{"compound": "H interstitial near the amorphous Al₂O₃/amorphous In₃GaZn₂O₈ interface", "system": "on the a-In₃GaZn₂O₈ side, 2.1 Å from interface 1, bonds: 1 O at charge +1, 1 In and 1 Zn at charge -1", "method": "TASK", "remark": "one site in one model; shallow levels aren't counted; includes a wider rearrangement of the stack", "q for E_VBM ≤ E_F ≤ E_CBM in a-In₃GaZn₂O₈ [e]": 1}
{"compound": "zinc blende gallium monoarsenide", "space_group": "F4̄3m", "system": "(V_As + B_Ga) complex, charge +1, atom: As with 1 B at 2.05 Å and 3 Ga at 2.51 to 2.52 Å, 2.1 Å from the defect", "method": "r2SCAN", "remark": "the vacancy's electrons may be shared out unevenly", "QTAIM atomic charge of As in the ground state [e]": -0.52, "Bader charge difference Δq of As (defective minus pristine crystal) [e]": 0.15}
{"compound": "Cl at the coincidence interface of Mo(110) with N-terminated wurtzite AlN(000-1)", "system": "substituting on the most open Mo site, one solute atom per 0.84 nm², matched at 6:5 surface cells, rotated by 19.5°, AlN strained by 1.4% and -0.6%", "method": "r2SCAN", "remark": "not checked against measurements; an idealized interface, with no sites tried inside the AlN", "solute segregation energy, referenced to a substitutional site in bulk Mo (negative values favour segregation) [eV]": 0.05}
{"compound": "HBr adsorbed on the bare (110) facet of Ta", "system": "intact molecule, surface coverage 0.81 nm^-2", "method": "rev-vdW-DF2", "remark": "at best metastable, as a reacted form is lower in r2SCAN+rVV10", "shortest bond from adsorbate Br to surface Ta [Å]": 2.82}
{"compound": "WSe₂ (monolayer)", "system": "recoil ejection of Se from the surface, kick 25° from the outward normal at a random open azimuth to the Se atom, which has 3 Se-W bonds to the surface and is outermost, 1.51 nm² cell at 0 K, one trajectory after a recoil of 6.472 eV", "method": "r2SCAN molecular dynamics", "spin moment inside the atomic spheres of the selenium at 244.56 fs [μ_B]": 1.09}
{"compound": "bond scission of adsorbed CCHCHC(C)O that gives CCHCHCC* and O* on rhodium (211)", "method": "r2SCAN+rVV10//rev-vdW-DF2", "remark": "the same calculation in rev-vdW-DF2 missed its lab check; the slab's lower magnetic state isn't used", "forward activation barrier from the adsorbed reactant [eV]": 1.63}
{"compound": "C₂H₂ on clean anatase TiO₂(101)", "system": "intact molecule, surface coverage 0.86 nm^-2", "method": "r2SCAN+rVV10", "remark": "some Bader basins are ill defined", "Bader charge on the adsorbate (net, positive for electron loss) [e]": 0.05}
{"compound": "O vacancy filled by one H in amorphous In-Ga-Zn oxide, In:Ga:Zn atomic ratio 2:1:3", "system": "site-averaged", "method": "DD-PBE0", "remark": "a learned potential made the glass; not checked against measurements; leaves out sites that trap nothing, so probably too deep for the whole film; some of its traps are shallow in r2SCAN, and may ionise in a larger cell", "(+1/-1) charge transition level below the CBM [eV]": -0.48, "(+1/-1) charge transition level below the conduction band minimum, after any downhill hop in each charge state [eV]": -0.53}
{"compound": "w-AlN with 12.5% Si and 4.17% compensating vacancies on the cation sublattice", "system": "fully relaxed Al₄₀Si₆N₄₈ supercell, one special quasi-random structure", "method": "HSE06", "remark": "not checked against measurements", "a-axis lattice constant [Å]": 3.089, "c [Å]": 4.941}
{"compound": "the gas-phase reaction SiI2(CH3)2 → SiI2CH3 + CH3", "method": "a collision-limit estimate on r2SCAN-D4//PBE0-D3(BJ) with Lindemann falloff", "remark": "not checked against measurements", "log k upper limit (base 10, k in s⁻¹) at 300 °C and 100 Pa N₂": -11.8}
{"compound": "wurtzite-structure Al₀.₆₇Sc₀.₃₃N containing 8.33 at.% zinc and 8.33 at.% silicon relative to total cations", "system": "fully relaxed Al₂₄Sc₁₆Si₄Zn₄N₄₈ supercell, one special quasi-random structure", "method": "PBEsol", "ε_⊥(0) relative to c at fixed strain": 10.46, "static k value along c at fixed strain": 14.97}
{"compound": "wet-etch step in which aqueous OH⁻ breaks the Si-O bond of SiH₃-OSiH₃ (a cluster representing HSQ)", "system": "3 added explicit waters, c(etchant) = 1 mol/L, along the associative path", "method": "LC-ωPBE-D3(BJ)/SMD//B3LYP-D4", "remark": "this method missed its lab check; the change with temperature is unreliable; rough, as its top isn't a saddle", "log10(k_Eyring/s⁻¹) per bond at 80 °C with 1 mol/L etchant": 5.9}
{"compound": "Sn_3 cluster on monolayer MoS₂", "system": "most stable structure that is 3D or stands on the surface", "method": "r2SCAN+rVV10", "minimum intra-cluster Sn-Sn bond length [Å]": 2.73, "d_min to surface S [Å]": 2.73, "q_B(cluster) [e]": 0.44, "m_s of the cluster (Hirshfeld, net) [μ_B]": 0.0, "E_adh (vs. isolated cluster at its as-adsorbed geometry, positive if bound) [eV]": 1.02}
{"compound": "orthorhombic dinickel silicide", "space_group": "Pnma", "system": "one F atom captured by the Ni monovacancy, lowest in energy of the symmetry-distinct Ni sites", "method": "RPBE on rescaled r2SCAN geometries", "remark": "not checked against measurements", "log10 of the vacancy-to-host-atom ratio at which half of the fluorine is trapped at 100 °C": -26.1, "log10 of the vacancy-to-host-atom ratio at which half of the fluorine is trapped at 400 °C": -14.6, "log10 of the vacancy-to-host-atom ratio at which half of the fluorine is trapped at 800 °C": -9.3}
{"compound": "gaseous CaI", "system": "name: calcium monoiodide", "method": "binary-encounter-Bethe (BEB) theory on Hartree-Fock orbitals with an ωB97M-V threshold", "remark": "not checked against measurements", "Maxwell-averaged electron ionisation rate coefficient ⟨σv⟩ at T_e = 2 eV [m³/s]": 3.2e-15, "Maxwell-averaged electron ionisation rate coefficient ⟨σv⟩ at T_e = 3 eV [m³/s]": 1.3e-14, "Maxwell-averaged electron ionisation rate coefficient ⟨σv⟩ at T_e = 5 eV [m³/s]": 4.5e-14, "Maxwell-averaged electron ionisation rate coefficient ⟨σv⟩ at T_e = 10 eV [m³/s]": 1.4e-13}
{"compound": "an α-In2Se3-type monolayer of Ga2S3", "system": "relaxed from a polar start, fourfold metal below and sixfold above", "method": "r2SCAN+rVV10", "remark": "not checked against measurements", "shortest Ga-S bond distance (Ga coordination number 4) [Å]": 2.19, "maximum Ga–S bond length for Ga with coordination number 4 [Å]": 2.32, "shortest Ga-S bond distance (Ga coordination number 6) [Å]": 2.36, "maximum Ga–S bond length for Ga with coordination number 6 [Å]": 2.59}
{"compound": "amorphous indium gallium zinc oxide with an atomic ratio of In:Ga:Zn = 1:3:2", "system": "O atom (neighbours Zn at 1.93 Å (which has 4 O), In at 2.10 Å (5 O), In at 2.20 Å (6 O); 2.71 Å from the defect) at an O vacancy (charge +1; the missing O was bonded to 1 In, 1 Ga and 1 Zn; nearest metals In at 2.3 Å, Zn at 2.3 Å, Ga at 2.6 Å, Zn at 3.2 Å and Ga at 3.6 Å)", "method": "HSE06 on r2SCAN geometries", "remark": "a learned potential made the glass; it may ionize in a larger cell; this form is never the stable one in HSE06", "integrated s spin density within the atom's PAW sphere [electrons]": 0.008, "p-orbital spin population in the atom's PAW sphere [electrons]": 0.058}
{"compound": "K interstitial in a-In₂O₃", "system": "E_F at midgap", "method": "HSE06 on r2SCAN geometries", "remark": "not checked against measurements; a learned potential made the glass", "thermodynamically stable charge state [e]": 1}
{"compound": "gaseous TeI2⁻", "system": "doublet, anion of: tellurium diiodide", "method": "ωB97X-D3(BJ)", "zero-point vibrational energy [eV]": 0.020}
{"compound": "amorphous indium gallium zinc oxide with an atomic ratio of In:Ga:Zn = 2:1:2", "system": "O atom (neighbours Zn at 1.90 Å (which has 4 O), Zn at 1.94 Å (4 O), In at 2.08 Å (4 O); 3.11 Å from the defect) at an O vacancy (charge +1; the missing O was bonded to 3 In; nearest metals In at 2.1 Å, In at 2.2 Å, In at 2.6 Å, In at 3.3 Å and Zn at 3.5 Å)", "method": "HSE06 on r2SCAN geometries", "remark": "not checked against measurements; a learned potential made the glass; this form is never the stable one in HSE06", "isotropic ¹⁷O hyperfine constant a_iso [MHz]": -49.7, "principal ¹⁷O hyperfine coupling constant of smallest magnitude [MHz]": -39.9, "principal value of A(¹⁷O) with the second-largest magnitude [MHz]": -40.1, "¹⁷O hyperfine principal value (largest in magnitude) [MHz]": -69.0}
{"compound": "wurtzite AlN with Mg on 16.7% of the cation sites and Hf on 16.7% of the cation sites", "system": "(0001) film at +3% biaxial strain, one quasi-random Al32Mg8Hf8N48 cell", "method": "r2SCAN+rVV10", "effective coordination number around Al": 3.9, "average bond length of Al [Å]": 1.922, "effective coordination number around Mg": 4.0, "average bond length of Mg [Å]": 2.092, "effective coordination number around Hf": 4.1, "average bond length of Hf [Å]": 2.071}
{"compound": "amorphous indium gallium zinc oxide with an atomic ratio of In:Ga:Zn = 1:1:2", "system": "O atom (bonded to 1 In, 1 Ga and 1 Zn; 1.95 Å from the defect) at interstitial H (charge +1; as a hydroxyl; nearest metals Ga at 2.3 Å, Zn at 2.4 Å, Ga at 2.7 Å, Zn at 2.9 Å and Ga at 3.6 Å)", "method": "LAK on r2SCAN geometries", "remark": "such values missed their lab check; a learned potential made the glass", "¹⁷O quadrupolar coupling constant C_Q [MHz]": -3.56}
{"compound": "ZnInGaO4", "space_group": "R3m", "system": "Mn on Zn's site", "method": "HSE06", "nearest-neighbour distance d_NN of Mn (neighbour: O), charge 0 [Å]": 2.04, "displacement of Mn from the lattice site in charge state 0 [Å]": 0.03}
{"compound": "pristine RuAl(110)", "system": "surface Ru atom (bonded to 6 Al and 4 Ru, and to S of the adsorbate; 0.2 Å above the adsorbate-free surface's top heavy atom) beside reacted SF6 (split into F3S (on Ru), 2 × F (on Al and Ru) and F (on Al)), surface concentration Γ = 1.00 nm⁻²", "method": "r2SCAN ΔSCF on r2SCAN+rVV10 geometries", "remark": "its lab check passed, but had no case like this; its calibration, in a metal, may not carry over; other products may be lower", "binding energy E_b of the ruthenium 3d5/2 level with respect to the Fermi energy after calibration to one experimental line [eV]": 279.52}
{"compound": "free-standing rutile (P42/mnm) GeO₂(100) slab with 6 cation layers", "system": "clean surface", "method": "one-shot HSE06 on r2SCAN+rVV10 orbitals and geometries", "remark": "not checked against measurements; the k-mesh can miss a band edge", "ionization energy averaged over both surfaces [eV]": 9.65, "E_ea averaged over the two sides [eV]": 5.68, "theoretical energy band gap (counting any surface states) [eV]": 4.0}
{"compound": "gas-phase dissociation ZrF4(AsH3)⁺ (in loosely held pieces) → ZrF3(AsH3) + F⁺", "method": "ωB97M-V//ωB97X-D3(BJ)", "remark": "not checked against measurements", "dissociation energy (T = 0 K) [eV]": 14.62}
{"compound": "gaseous PtI2", "system": "name: platinum diiodide", "method": "ωB97M-V//ωB97X-D3(BJ)", "remark": "not checked against measurements; includes a large, rough spin-orbit shift", "vertical IE [eV]": 9.11}
{"compound": "hydroxylated α-Al₂O₃(0001) slab carrying 15.3 bridging OH groups per square nanometer of surface", "system": "C atom (in C6H16HfN2; bonded to 2 H, N and C; C-N 1.45 Å, C-C 1.52 Å) of the adsorbed product of the step O-H* + O-Hf(NEtMe)3* → (O)2Hf(NEtMe)2* + HNEtMe (earlier: Hf(NEtMe)4 binds at O-H and loses NEtMe as HNEtMe), surface concentration Γ = 0.73 nm⁻²", "method": "HSE06 ΔSCF on r2SCAN+rVV10 geometries", "remark": "not checked against measurements; the product may have lower forms", "XPS chemical shift of C 1s vs. C bonded to 2 H, N and C in Hf(NEtMe)4(g) [eV]": -1.16}
{"compound": "hcp Ru", "space_group": "P63/mmc", "system": "Ag migration by the vacancy mechanism, path: the lowest for long-range travel, on Ru's site, paired with a vacancy of Ru", "method": "PBEsol", "remark": "a rival form or path lies close; this method missed its lab check", "volume of migration, defined as +∂E_m/∂p [Å3]": 2.5, "biaxial strain sensitivity of the activation energy for migration, (001) plane, tension positive [meV/%]": -102, "minimum strain derivative of the migration barrier over orientations, uniaxial stress along [100] (tensile strain positive) [meV/%]": -72, "(∂E_m/∂ε)_max over orientations, uniaxial stress along [100], tension positive [meV/%]": 13}
{"compound": "non-polar orthorhombic (Pbcn) Hf0.5Zr0.5O2 with Cd on 3.12% of the cation sites and compensating vacancies on 1.56% of the O sites", "system": "stress-free, one quasi-random Zr16Hf15CdO63 cell", "method": "HSE06 on r2SCAN+rVV10 geometries", "remark": "not checked against measurements", "E − E_Pca2_1 [meV per formula unit]": 45.3}
{"compound": "wurtzite-structure GaN containing 8.33 at.% calcium and 8.33 at.% hafnium relative to total cations", "system": "fully relaxed Ga₄₀Ca₄Hf₄N₄₈ supercell, one special quasi-random structure", "method": "r2SCAN", "remark": "not checked against measurements", "open-circuit longitudinal sound velocity along the c axis [km/s]": 7.05}
{"compound": "wurtzite gallium mononitride", "system": "(Hᵢ + O_N) complex, charge 0, Cs symmetry, local vibrational mode: the 3rd highest of 4", "method": "PBEsol at r2SCAN's lattice", "ν_harm [cm-1]": 1070}